DFT results

Task: estimate the LDA result for Ti4CN3 (space group Cmmm).
Answer: density of states within about 0.2 eV of the Fermi level 0.375 states/eV per atom